Calculated properties

Crystal & Case & Method & Remark & Result \\
\hline
vitreous GeSe & reaction Ge-Se + H2 → Ge-H + H-Se of one molecule with one Ge-Se bond, at one Ge–Se bond taken as typical, 2.38 Å long and at 105° to the leaving atom's other bond, attacked Ge coordinated to 2 Se and 2 Ge, leaving Se to 2 Ge & transition-state theory on r²SCAN+rVV10 & not checked against measurements; a learned potential made the glass; other bonds change too; may be several orders of magnitude too high; rough, as the saddle's unstable mode wasn't resolved; no tunnelling or back reaction & log10 of the rate constant in s⁻¹ (once the molecule is beside the bond, 25 °C) -7.7; log10 of the rate per bond in s⁻¹ (in equilibrium with the gas at 1 bar, 25 °C) -24.7 \\
vitreous Hf2Si2O5N2 & reaction Si-O + NH3 → Si-NH2 + H-O of one molecule with one Si-O bond, one Si–O site (1.61 Å) chosen for a low transition state, Si attacked and bonded to 3 O and 1 N, O leaving and bonded to 1 Si and 1 Hf at 166° to the bond & transition-state theory on r²SCAN+rVV10 & not checked against measurements; a learned potential made the glass; other bonds change too; may be several orders of magnitude too high; the search is unsure in glasses with a metal; the highest of 2 saddles; includes the molecule's move from another atom, where it may react more easily; the attacked bond doesn't fully break; a higher saddle may lie on the way; no tunnelling or back reaction & log10 of the rate constant in s⁻¹ (once the molecule is beside the bond, 25 °C) -6.8 \\
N diffusion into the stepped Mo(321) surface & adsorbed nitrogen at 10.8 atoms per nm² (6 per cell), only the most loosely bound atom below the surface, moving from its most favorable site at most 2.15 Å deep to the most favorable one between 2.15 and 4.3 Å deep & BEEF-vdW + harmonic transition-state theory on rescaled rev-vdW-DF2 geometries and vibrations & not checked against measurements; metastable, as a structure with another adatom moved lies lower; a whole plane shifted sideways, so it may depend on the slab's size & log10 of the rate constant in s⁻¹ (200 °C) -5.5; log10 of the rate constant in s⁻¹ (300 °C) -2.3; log10 of the rate constant in s⁻¹ (400 °C) 0.0 \\
hydrogenated amorphous silicon carbonitride (a-SiCN:H, 21 at.% H, Si46N32C26H28 cell) & reaction Si-H + H2 → Si-H + H2 of one molecule with one Si-H bond, Si–H 1.49 Å, one bond taken as typical, target Si bearing 1 H, 2 N and 1 C, outgoing H linked to 1 Si & transition-state theory on r²SCAN+rVV10 & not checked against measurements; the glass is a bond-switching model; other bonds change too; this glass's gap and easiest reactions may be those of defects; no tunnelling or back reaction & log10 of the rate constant in s⁻¹ (once the molecule is beside the bond, 400 °C) -10.3; log10 of the rate per bond in s⁻¹ (in equilibrium with the gas at 1 bar, 400 °C) -12.2; log10 of the rate constant in s⁻¹ (once the molecule is beside the bond, 900 °C) -2.0; log10 of the rate per bond in s⁻¹ (in equilibrium with the gas at 1 bar, 900 °C) -4.0 \\
amorphous SiOₓ with x = 1.5 (modelled as Si44O66) & reaction Si-O + HCl → Si-Cl + H-O of one molecule with one Si-O bond, at one 1.63 Å bond picked as typical, with the attacked Si bonded to 3 O and 1 Si, and the leaving O to 2 Si at an angle of 146° to the bond & transition-state theory on r²SCAN+rVV10 & not checked against measurements; the glass is a bond-switching model; may be several orders of magnitude too high; rough, as the saddle's unstable mode wasn't resolved; the attacked bond doesn't fully break; no tunnelling or back reaction & log10 of the rate constant in s⁻¹ (once the molecule is beside the bond, 25 °C) -7.8; log10 of the rate per bond in s⁻¹ (in equilibrium with the gas at 1 bar, 25 °C) -18.7 \\
N diffusing outward at the Mo/Si-terminated (110) surface of MoSi2 in its tetragonal form & adsorbed nitrogen at 9.3 atoms per nm² (5 per cell), only the most loosely bound atom below the surface, moving from its most favorable site between 2.15 and 4.3 Å deep to the most favorable one at most 2.15 Å deep & RPBE + harmonic transition-state theory on rescaled rev-vdW-DF2 geometries and vibrations & not checked against measurements; the layer reconstructs the surface, and other reconstructions may be lower & log10 of the rate constant in s⁻¹ (200 °C) 4.5; log10 of the rate constant in s⁻¹ (300 °C) 6.0; log10 of the rate constant in s⁻¹ (400 °C) 7.1 \\
carbon-doped oxide (SiCOH) with one CH3 per Si (amorphous Si22C22O33H66 model) & reaction Si-O + H2S → Si-SH + H-O of one molecule with one Si-O bond, one bond chosen as representative, 1.62 Å long, coordination 3 O + 1 C at the attacked Si and 2 Si at the leaving O, angle at that O 148° & transition-state theory on r²SCAN+rVV10 & not checked against measurements; the glass is a bond-switching model; may be several orders of magnitude too high; rough, as the saddle's unstable mode wasn't resolved; no tunnelling or back reaction & log10 of the rate constant in s⁻¹ (once the molecule is beside the bond, 25 °C) -24.7; log10 of the rate per bond in s⁻¹ (in equilibrium with the gas at 1 bar, 25 °C) -25.7 \\
inward diffusion of Cl at the Al/Sc-terminated Al3Sc(111) surface & 1.1 Cl atoms/nm², from its most stable site on the surface to that 2.15 to 4.3 Å deep & rev-vdW-DF2 + harmonic transition-state theory & not checked against measurements; the saddle leads to a state with a displaced host atom & log10 of the rate constant in s⁻¹ (200 °C) -41.6; log10 of the rate constant in s⁻¹ (300 °C) -32.2; log10 of the rate constant in s⁻¹ (400 °C) -25.7 \\
outward diffusion of B at the ferromagnetic Ni(100) surface & 1.8 B atoms/nm², from its most stable site 2.15 to 4.3 Å deep to that up to 2.15 Å deep & BEEF-vdW + harmonic transition-state theory on rescaled rev-vdW-DF2 geometries and vibrations & not checked against measurements; a whole plane shifted sideways, so it may depend on the slab's size; the saddle leads to a state with a displaced host atom & log10 of the rate constant in s⁻¹ (200 °C) 4.3; log10 of the rate constant in s⁻¹ (300 °C) 5.9; log10 of the rate constant in s⁻¹ (400 °C) 7.0 \\
diffusion of subsurface N toward the Ru(10-11) surface & N coverage 4.5 atoms/nm² (3 per cell), most weakly bound atom moving from its most stable subsurface site (depth ≤ 2.15 Å) to its most stable surface site, the rest staying adsorbed & RPBE + harmonic transition-state theory on rescaled rev-vdW-DF2 geometries and vibrations & not checked against measurements; almost no barrier, so only a formal rate & log10 of the rate constant in s⁻¹ (200 °C) 13.0; log10 of the rate constant in s⁻¹ (300 °C) 13.1; log10 of the rate constant in s⁻¹ (400 °C) 13.1 \\
outward diffusion of O at the Al/Rh-terminated RhAl(110) surface & 1.3 O atoms/nm², from its most stable site up to 2.15 Å deep to that on the surface & RPBE + harmonic transition-state theory on rescaled rev-vdW-DF2 geometries and vibrations & not checked against measurements & log10 of the rate constant in s⁻¹ (200 °C) 11.5; log10 of the rate constant in s⁻¹ (300 °C) 11.7; log10 of the rate constant in s⁻¹ (400 °C) 11.8 \\
inward diffusion of F at the Si-terminated (021) face of the C49 phase of TiSi2 & axes a < c < b, 1.2 F atoms/nm², from its most stable site on the surface to that up to 2.37 Å deep & r²SCAN+rVV10 + harmonic transition-state theory on rescaled rev-vdW-DF2 geometries and vibrations & not checked against measurements; the real surface would probably be partly covered by its own adatoms & log10 of the rate constant in s⁻¹ (200 °C) -23.4; log10 of the rate constant in s⁻¹ (300 °C) -17.1; log10 of the rate constant in s⁻¹ (400 °C) -12.7 \\
near-surface diffusion of F away from the bulk in Si/Ti-terminated Ti5Si3(0001) & F coverage 4.2 atoms/nm² (2 per cell), most weakly bound atom moving from its most stable subsurface site (depth ≤ 2.15 Å) to its most stable surface site, the rest staying adsorbed & rev-vdW-DF2 + harmonic transition-state theory & not checked against measurements; run without spin, though it may be magnetic; the saddle leads to a state with another adatom moved & log10 of the rate constant in s⁻¹ (200 °C) 3.0; log10 of the rate constant in s⁻¹ (300 °C) 4.6; log10 of the rate constant in s⁻¹ (400 °C) 5.8 \\
low-k organosilicate glass (SiCOH) with a 1:3 CH3:Si ratio (Si30C10O55H30 supercell) & reaction Si-CH3 + H2S → Si-SH + CH4 of one molecule with one Si-CH3 bond, one bond chosen for a low TS, 1.84 Å long, coordination 3 O + 1 C at the attacked Si and 3 H + 1 Si at the leaving C, angles to the bond at that C 109°, 111°, 112° & transition-state theory on r²SCAN+rVV10 & not checked against measurements; the glass is a bond-switching model; may be several orders of magnitude too high; no tunnelling or back reaction & log10 of the rate constant in s⁻¹ (once the molecule is beside the bond, 25 °C) -29.0; log10 of the rate per bond in s⁻¹ (in equilibrium with the gas at 1 bar, 25 °C) -29.2 \\
amorphous organosilicate dielectric (SiCOH) with a CH2 bridge fraction of 0.25 (model composition Si32C16O48H32) & reaction Si-O + H2S → Si-SH + H-O of one molecule with one Si-O bond, at one Si–O–Si linkage of 135°, 1.64 Å breaking bond selected for a low-energy saddle point, target Si bonded to 3 O and 1 C, leaving O to 2 Si & transition-state theory on r²SCAN+rVV10 & not checked against measurements; the glass is a bond-switching model; may be several orders of magnitude too high; rough, as the saddle's unstable mode wasn't resolved; no tunnelling or back reaction & log10 of the rate constant in s⁻¹ (once the molecule is beside the bond, 25 °C) -15.8; log10 of the rate per bond in s⁻¹ (in equilibrium with the gas at 1 bar, 25 °C) -21.2 \\
out-diffusion of hydrogen at the stepped (211) surface of iridium & adsorbed hydrogen at 15.1 atoms/nm² (11 per cell), the least strongly bound atom going from its preferred site ≤2.15 Å deep to its preferred surface site, co-adsorbates left on the surface, classical hopping without tunneling & BEEF-vdW + harmonic transition-state theory on rescaled rev-vdW-DF2 geometries and vibrations & not checked against measurements; a lower route may have been missed; almost no barrier, so only a formal rate & log10 of the rate constant in s⁻¹ (200 °C) 12.6; log10 of the rate constant in s⁻¹ (300 °C) 12.7; log10 of the rate constant in s⁻¹ (400 °C) 12.8 \\
diffusion of subsurface F toward the Nb(110) surface & F_sub → F_ads at 1.6 atoms nm⁻², minimum-energy sites, subsurface site taken within the first 2.15 Å & RPBE + harmonic transition-state theory on rescaled rev-vdW-DF2 geometries and vibrations & not checked against measurements & log10 of the rate constant in s⁻¹ (200 °C) 10.2; log10 of the rate constant in s⁻¹ (300 °C) 10.6; log10 of the rate constant in s⁻¹ (400 °C) 10.9 \\
inward diffusion of O at the Ni-terminated δ-Ni2Si(100) surface & b < a < c, 1.9 × 10¹⁴ cm⁻² O, initial state the most stable surface site, final state the most stable site up to 2.15 Å deep & RPBE + harmonic transition-state theory on rescaled rev-vdW-DF2 geometries and vibrations & not checked against measurements & log10 of the rate constant in s⁻¹ (200 °C) -16.3; log10 of the rate constant in s⁻¹ (300 °C) -11.2; log10 of the rate constant in s⁻¹ (400 °C) -7.6 \\
outward migration of atomic fluorine at the scandium-terminated (010) surface of ScSi & axes c < a < b, weakest-bound atom of a 10.3 F atoms/nm² adlayer (6 per cell), others kept on the surface, from its most stable site 2.15–4.3 Å deep to its most stable site within 2.15 Å below the surface & rev-vdW-DF2 + harmonic transition-state theory & not checked against measurements; a whole plane shifted sideways, so it may depend on the slab's size; the saddle leads to a state with a displaced host atom; the saddle leads to a state with another adatom moved & log10 of the rate constant in s⁻¹ (200 °C) -0.5; log10 of the rate constant in s⁻¹ (300 °C) 1.9; log10 of the rate constant in s⁻¹ (400 °C) 3.5 \\
hydrogenated a-Si containing 10 atomic percent hydrogen (represented by H12Si108) & reaction Si-Si + CH3OH → Si-OCH3 + H-Si of one molecule with one Si-Si bond, for a typical Si–Si bond of 2.38 Å, with 4 Si neighbors on the attacked atom and 4 on the leaving atom, whose other bonds make angles of 96°, 110° and 131° with this bond & transition-state theory on r²SCAN+rVV10 & not checked against measurements; a learned potential made the glass; other bonds change too; may be several orders of magnitude too high; the highest of 2 saddles; no tunnelling or back reaction & log10 of the rate constant in s⁻¹ (once the molecule is beside the bond, 25 °C) -35.0 \\
inward diffusion of S at the Si-terminated PtSi(011) surface & axes b < a < c, 1.3 S atoms/nm², from its most stable site on the surface to that up to 2.37 Å deep & rev-vdW-DF2 + harmonic transition-state theory & not checked against measurements; the saddle leads to a state with a displaced host atom & log10 of the rate constant in s⁻¹ (200 °C) -29.5; log10 of the rate constant in s⁻¹ (300 °C) -22.2; log10 of the rate constant in s⁻¹ (400 °C) -17.2 \\
vitreous In2O3 & reaction In-O + H2 → In-H + H-O of one molecule with one In-O bond, breaking one 2.05 Å bond picked to give a low-energy product, where the target In has 5 bonds to O and the outgoing O has 3 to In, the breaking one meeting the others at 100° and 141° & transition-state theory on r²SCAN+rVV10 & not checked against measurements; a learned potential made the glass; may be several orders of magnitude too high; the search is unsure in glasses with a metal; reducing the cations instead may be far more favourable; the attacked bond doesn't fully break; no tunnelling or back reaction & log10 of the rate constant in s⁻¹ (once the molecule is beside the bond, 25 °C) 10.8; log10 of the rate per bond in s⁻¹ (in equilibrium with the gas at 1 bar, 25 °C) -9.7 \\
amorphous ZrSiO4 & reaction Si-O + NH3 → Si-NH2 + H-O of one molecule with one Si-O bond, at one 1.64 Å bond picked for a low transition state, with the attacked Si bonded to 4 O, and the leaving O to 1 Si and 2 Zr at angles of 100° and 137° to the bond & transition-state theory on r²SCAN+rVV10 & not checked against measurements; a learned potential made the glass; other bonds change too; the search is unsure in glasses with a metal; includes the molecule's move from another atom, where it may react more easily; no tunnelling or back reaction & log10 of the rate constant in s⁻¹ (once the molecule is beside the bond, 400 °C) 4.3; log10 of the rate constant in s⁻¹ (once the molecule is beside the bond, 900 °C) 7.7 \\
amorphous Ga2O3 & reaction Ga-O + NH3 → Ga-NH2 + H-O of one molecule with one Ga-O bond, at one 1.88 Å bond picked as typical, with the attacked Ga bonded to 4 O, and the leaving O to 3 Ga at angles of 123° and 136° to the bond & transition-state theory on r²SCAN+rVV10 & not checked against measurements; a learned potential made the glass; other bonds change too; may be several orders of magnitude too high; the search is unsure in glasses with a metal; includes the molecule's move from another atom, where it may react more easily; the attacked bond doesn't fully break; no tunnelling or back reaction & log10 of the rate constant in s⁻¹ (once the molecule is beside the bond, 25 °C) -9.9 \\